K13Sc24S40 [R-3m] was studied in r2SCAN+rVV10, where its shear modulus of elasticity equals 33 GPa and its Young's modulus of elasticity equals 83 GPa.
Y<sub>2</sub>NiB<sub>10</sub> [Pbam] was studied in r2SCAN, where its shear modulus of elasticity equals 127 GPa and its Young's modulus of elasticity equals 312 GPa.
TiPd<sub>2</sub> [Immm] was studied in r2SCAN, where its shear modulus of elasticity equals 55 GPa and its Young's modulus of elasticity equals 150 GPa.
Within r2SCAN+rVV10, PNF<sub>2</sub> [Cmc2<sub>1</sub>] is found to have a shear modulus of elasticity of 8 GPa and a Young's modulus of elasticity of 21 GPa.